Computed values

Formula & System & Method & Ga height change z(11.44 fs) − z(0) [Å] & Ga height change z(22.7 fs) − z(0) [Å] & Ga height change z(35.57 fs) − z(0) [Å] & Ga height change z(49.97 fs) − z(0) [Å] & Ga height change z(66.08 fs) − z(0) [Å] & Ga height change z(85.73 fs) − z(0) [Å] \\
\hline
bare GaN(10-10) slab & recoil ejection of Ga from the surface, kick 25° from the outward normal at a random open azimuth to the Ga atom, which has 3 Ga-N bonds to the surface and lies 0.26 Å below the highest atom, 0.99 nm² cell at 0 K, one trajectory after a recoil of 10.73 eV & r2SCAN molecular dynamics & 0.55 & 1.05 & 1.54 & 2.03 & 2.52 & 3.05 \\